First-principles data

| Compound | Space group | Functional | Remark | Compression modulus [GPa] | measured |
|---|---|---|---|---|---|
| Ni | Fd-3m | r2SCAN | doubtful | 188 | Ni (fcc, Fm-3m): bulk modulus = 177 GPa |
| rhombohedral K3SI | R3, rhombohedral | PET-MAD-S 1.6 (machine-learned potential) | - | 13 | - |
| orthorhombic SnGeSi2O8 | Pmmm, orthorhombic | MACE-MPA-0 (machine-learned potential) | - | 222 | - |
| tetragonal SnSiGe2 | P-4m2, tetragonal | PBEsol | - | 64 | - |
| TaNbSb2 | Cm | PBEsol | - | 144 | - |
| RbC8 | P6/mmm | PBEsol | - | 103 | - |
| Pb3CGe2 | P3m1 | LDA | - | 57 | - |
| Al4PAs3 | Cm | SevenNet-0 (machine-learned potential) | - | 77 | - |
| orthorhombic GaVO4 | Cmmm, orthorhombic | PET-MAD-S 1.6 (machine-learned potential) | - | 205 | - |
| TiO2(B) | C2/m, monoclinic | MACE-MPA-0 (machine-learned potential) | - | 167 | TiO2 (tetragonal): bulk modulus = 206 GPa (polycrystal, 293 K) |
| cubic Au3As | Pm-3m, cubic | PBE+D3 | - | 133 | - |
| MoCrB8 | C2/m | PET-OMat-S (machine-learned potential) | - | 256 | - |